Simulation summary

layered hexagonal (held flat) ZnO with Ge on 2.08% of the cation sites and compensating vacancies on 2.08% of the cation sites (stress-free, one quasi-random Zn46GeO48 cell) was studied in r2SCAN+rVV10 (remark: not checked against measurements), where its total energy difference with respect to the wurtzite phase equals 92.2 meV per formula unit.
zinc blende AlN with Zn on 12.5% of the cation sites and Ge on 12.5% of the cation sites (stress-free, one quasi-random Al36Zn6Ge6N48 cell) was studied in DFT-LDA (remark: not checked against measurements), where its total energy difference with respect to the wurtzite phase equals -9.7 meV per formula unit.
Within DFT-LDA, zb-GaN:Mg,W with Mg on 12.5% and W on 4.17% of cation sites (stress-free, Ga40Mg6W2N48 SQS supercell, one configuration) (remark: not checked against measurements) is found to have a total energy difference with respect to the wurtzite phase of 14.2 meV per formula unit.
Within DFT-LDA, zinc blende ZnO with Ce on 2.08% of the cation sites and compensating vacancies on 2.08% of the cation sites (stress-free, one quasi-random Zn46CeO48 cell) (remark: not checked against measurements) is found to have a total energy difference with respect to the wurtzite phase of 13.7 meV per formula unit.
Within HSE06 on r2SCAN+rVV10 geometries, planar-constrained hexagonal h-AlN with 8.33% of the cations replaced by Sr and 8.33% by Zr (stress-free, Al40Sr4Zr4N48 SQS supercell, one configuration) (remark: not checked against measurements) is found to have a total energy difference with respect to the wurtzite phase of 256.0 meV per formula unit.
Within r2SCAN+rVV10, zinc blende AlN with Ga on 16.7% of the cation sites and Lu on 16.7% of the cation sites (stress-free, one quasi-random Al32Ga8Lu8N48 cell) (remark: not checked against measurements) is found to have a total energy difference with respect to the wurtzite phase of 52.6 meV per formula unit.
Within r2SCAN+rVV10, vacancy-compensated Ce-doped rocksalt Zn0.67Mg0.33O (Ce on 2.08% and vacancies on 2.08% of all cation sites) (stress-free, Zn30Mg16CeO48 SQS supercell, one configuration) (remark: this method missed its lab check) is found to have a total energy difference with respect to the wurtzite phase of -4.0 meV per formula unit.
layered hexagonal (held flat) BeO with Zn on 50% of the cation sites (stress-free, one quasi-random Be24Zn24O48 cell) was studied in r2SCAN+rVV10 (remark: not checked against measurements), where its total energy difference with respect to the wurtzite phase equals 245.5 meV per formula unit.
rock-salt ZnO co-doped with 4.17 at.% Na and 4.17 at.% In (cation basis) (stress-free, Zn44Na2In2O48 SQS supercell, one configuration) was studied in r2SCAN+rVV10 (remark: this method missed its lab check), where its total energy difference with respect to the wurtzite phase equals 104.5 meV per formula unit.